First-principles data

Compound & Symmetry & Functional & Largest on-site spin moment [μ_B] \\
\hline
TiGa$_3$O$_6$ & R3, #146 & DFT (PBE) & 0.799 \\